monoclinic Ta2NbVO10 (space group Pm, No. 6); r²SCAN; Ta3NbO10–NbV3O10 mixing energy (Pm endmembers as reference): 12.93 meV atom⁻¹